DFT results

HSE06 gives tetragonal MgY3Si2 (space group P4/mmm, tetragonal) a DOS within ~0.4 eV of EF of 0.638 states/eV per atom and a frequency of the highest optical mode at Γ in the computed cell of 237.4 cm^-1.
r2SCAN predicts that orthorhombic TaPt3 (space group Fmmm, orthorhombic) has a DOS within ~0.4 eV of EF of 0.399 states/eV per atom.